The (201) surface of stibnite Sb2S3 (Pnma) (ending in S over 2 Sb, from the bulk band edges) was studied in r²SCAN+rVV10, where its conduction band minimum below the vacuum level equals 4.11 eV.
Ag vacancy in Ag2CdSiSe2S2 (C2) was studied in r²SCAN with HSE06 band edges, where its E(−/0) - E_VBM equals 0.15 eV and its E_CBM - E(−/0) equals 1.57 eV.